| compound | theory | absolute RPA energy difference from the zinc-blende form [meV per atom] |
|---|---|---|
| rock-salt strontium polonide | derived from the RPA on a second structure type (on r2SCAN's orbitals) | 356 |